Simulation summary

α-cristobalite SiO2(101) with 4.9 single silanols per nm², band of the bend of OH bonded to Si (mixed with the Si-O stretch of OH bonded to Si; motion of the slab's own bonds; 3 modes per cell) at the reacting site before the step O-H* + Hf(OMe)4 → O-Hf(OMe)3* + MeOH, 1.6 nm² cell
functional: rev-vdW-DF2
remark: such values missed their lab check in r2SCAN+rVV10
mean harmonic wavenumber weighted by IR intensity: 977 cm^-1